Rb2Cd2(SO4)3 in P213
functional: DFT-r2SCAN
convex hull distance ΔE_hull: 0.0 meV atom⁻¹
cohesive energy: 4.19 eV atom⁻¹
crystallographic density D_x: 4.04 g/cm³

SrAu2Sn3 in C2/m
functional: DFT-r2SCAN
mean Bader basin volume V_Bader of Sr: 19.9 Å³
mean Bader basin volume V_Bader of Au: 27.9 Å³
mean Bader basin volume V_Bader of Sn: 26.6 Å³